Computed values

With ωB97X-D3(BJ), we obtain for the exchange reaction HfF4(g) + SiCl4(g) → HfClF3(g) + SiCl3F(g) a r_Hf–Cl (new bond in product 1) of 2.34 Å, a Mayer bond order (MBO) of the newly formed Hf–Cl bond in the first product of 1.08, a Hf Hirshfeld charge (first product) of 0.96 e, a Si-F distance (new bond, second product) of 1.58 Å, a Mayer bond order (MBO) of the newly formed Si–F bond in the second product of 1.18 and a Si Hirshfeld charge (product 2) of 0.42 e.

Calculations on the transition state of the gas-phase protolysis Hf(OH)3Cl + H2O → Hf(OH)4 + HCl (singlet path) with ωB97X-D3(BJ) yield a d(Hf–Cl) of the breaking bond of 2.99 Å, a Mayer bond order (MBO) of the Hf–Cl bond being broken of 0.27, a d(H–O) of the breaking bond of 1.44 Å, a Mayer bond order (MBO) of the H–O bond being broken of 0.20, a r_Hf–O (forming bond) of 2.05 Å and a Mayer bond order of the developing hafnium–oxygen bond of 0.75.